DFT results

C3Ge2Si3 in No. 42 was studied in vdW-DF-cx (remark: doubtful: it includes the strain energy of another functional's geometry), where its formation energy equals 0.32 eV per atom.

S5Se3 in No. 8 was studied in r2SCAN+D3(BJ), where its density of states within about 0.4 eV of the Fermi level equals 0.422 states/eV per atom.